First-principles data

Li$_{4}$CaO (001) surface in I4/mmm / RPBE / adsorption energy of N by RPBE -0.72 eV
LuZrGa4 in I-4m2, (001) surface / RPBE / adsorption energy of N by RPBE -0.94 eV
ZrRe$_{4}$Ge$_{2}$ in P4$_{2}$/mnm / RPBE (remark: −0.53 eV on another face) / adsorption energy of N by RPBE -1.14 eV
HfMoCo$_{2}$Si$_{2}$ in Pmn2$_{1}$ / RPBE (remark: −1.73 eV on another face) / adsorption energy of N by RPBE -1.10 eV